Simulation summary

- Cs4Na3SrSbTe3 (C2/m, no. 12): HSE06+D3 energy of formation -1.12 eV/atom
- magnesium fluoride (MgF2) (Pnma, no. 62): r2SCAN+rVV10 mean surface energy of the equilibrium shape 0.69 J/m², share of the equilibrium shape on its main form of face 28 %, flatness of the equilibrium shape 1.58, elongation of the equilibrium shape 1.05, formation energy of a 5 nm particle -3.712 eV per atom
- B3AsP2 (Cmc2_1, no. 36), gap: HSE06, wavelength: 589, thickness: 500: an independent-particle absorption spectrum (r2SCAN, shifted to HSE06's gap) calculated height of the onset of absorption above the band gap 1.76 eV, refractive index at 589 nm 3.06, birefringence at 589 nm 0.087
- indium nitride (InN) (Pnnm, no. 58): DFT (r2SCAN) shear modulus 53 GPa, Young's modulus 142 GPa
- Li3CuMgBeAl4Se2S8 (P1, no. 1), neutral aluminum vacancy (V(Al)): DFT (r2SCAN) (remark: unsure) change of the net moment by a vacancy 0.00 μB
- Sc2Zr2GeS8 (C2/m): DFT (r2SCAN) density 3.37 g/cm³, energy above competing phases 44 meV/atom, cohesive energy 5.29 eV/atom
- Ba3AgRu2O9 (P6_3/mmc, no. 194): DFT (r2SCAN) largest atomic moment 1.27 μB, magnetisation 0.00 T, size of the spin polarisation at Fermi level 0.00 %, lead of parallel spins over the best other order -9 meV per magnetic atom
- BaSrV4N8 (P-31m): DFT (r2SCAN) bulk modulus 95 GPa
- TlBi4S7 (P-3m1, no. 164): r2SCAN+rVV10 energy of formation -0.38 eV/atom
- LiZnAsS4 (I-4, no. 82): r2SCAN+rVV10 volume 21.8 Å³/atom
- Ba2MgH6 (Fm-3m, no. 225): r2SCAN+rVV10 net moment 0.00 μB/atom
- KBa4O4 (I4/m, no. 87): hybrid DFT (HSE06) calculated least direct gap 1.68 eV
- Y2Cu2In (P4/mbm, no. 127): DFT (r2SCAN) energy of formation -0.43 eV/atom
- BaZr4Tc3Bi (P4/nmm, no. 129): DFT (r2SCAN) surface energy of the lowest termination of the easiest face 0.22 J/m², work function of the lowest termination of the easiest face 1.89 eV
- La3B3N (R3m, no. 160): DFT (r2SCAN) density 5.58 g/cm³, cohesive energy 5.75 eV/atom
- Ni3InSn4Sb (P3m1, no. 156): DFT (r2SCAN) density 8.14 g/cm³, energy above competing phases 53 meV/atom, cohesive energy 3.66 eV/atom, states at Fermi level 0.36 per eV per atom
- molybdenum dioxide (MoO2) (I4/m, no. 87): hybrid DFT (HSE06) calculated band gap 1.37 eV
- KZr4Cu2Si4P2Se2F (I4/mmm): r2SCAN+rVV10 net moment 0.00 μB/atom
- Ti4AlSb2 (I4/mcm): DFT (r2SCAN) calculated band gap 0.00 eV
- La3Y2Al3O12 (Ia-3d, no. 230): DFT (r2SCAN) calculated least direct gap 3.97 eV
- Al2TaS6 (P-31m, no. 162): r2SCAN+D4 net moment 0.00 μB/atom
- Ga8Al7Ge2SiAs14 (Fmm2, no. 42): DFT (r2SCAN) net moment 0.00 μB/atom
- Ba5Tl3O (P4/nmm, no. 129): DFT (r2SCAN) bulk modulus 22 GPa
- BiSbO2S (P2_1/m, no. 11): r2SCAN+D4 calculated band gap 1.97 eV